Simulation summary

* Ta2O5 (space group #59), positive charge carriers (holes): r²SCAN + SOC Seebeck coefficient at 900 K (doping 1e+18 per cm³) 802 μV/K, Seebeck coefficient at 900 K (doping 1e+19 per cm³) 604 μV/K, Seebeck coefficient at 900 K (doping 1e+20 per cm³) 406 μV/K, Seebeck coefficient at 900 K (doping 1e+21 per cm³) 215 μV/K
* LuBi2O4Cl (space group #123), positive charge carriers (holes): r²SCAN + SOC Seebeck coefficient at 900 K (doping 1e+18 per cm³) 745 μV/K, Seebeck coefficient at 900 K (doping 1e+19 per cm³) 547 μV/K, Seebeck coefficient at 900 K (doping 1e+20 per cm³) 353 μV/K, Seebeck coefficient at 900 K (doping 1e+21 per cm³) 181 μV/K